DFT results

surface step CpRh(cod)* → CpRh(cyclo[CH2CH2CHCHCH2CHCHCH])* + H* on the Rh(100) surface, cod: 1,5-cyclooctadiene | harmonic transition-state theory on optB88-vdW//rev-vdW-DF2 (remark: the same calculation in rev-vdW-DF2 missed its lab check on barriers; an adsorbate's ring lies on the surface, and has nearly left its metal) | log10 kb (s⁻¹ per site, unit coverages) at 300 °C -9.8
dissociation of adsorbed C2H2 into 2 adsorbed CH on the Si-terminated Mo3Si(110) surface precovered with 17.7 Si per nm², simulation cell of 1.35 nm² in the surface plane | harmonic transition-state theory on r²SCAN+rVV10//rev-vdW-DF2 (remark: the same calculation in rev-vdW-DF2 missed its lab check on clean surfaces' barriers; the surface itself rearranges; an adsorbed state may be short-lived; the search may have missed a lower arrangement of the layer; the barrier may be too low, as DFT didn't follow the whole path) | log10 kb (s⁻¹ per site, unit coverages) at 300 °C -2.5
CH2* + O* → CH* + OH* on Ir(100) | harmonic transition-state theory on RPBE//rev-vdW-DF2 | log10 kb (s⁻¹ per site, unit coverages) at 300 °C 1.6
the reaction SiH3Cl* → SiH2Cl* + H* on Ni/Si-terminated NiSi(111) precovered with 7.8 Ni per nm², 1.16 nm² cell | harmonic transition-state theory on optB88-vdW//rev-vdW-DF2 (remark: the same calculation in rev-vdW-DF2 missed its lab check on clean surfaces' barriers; an adsorbed state may be short-lived; the saddle is mainly another motion than the bond's breaking) | log10 kb (s⁻¹ per site, unit coverages) at 300 °C 4.6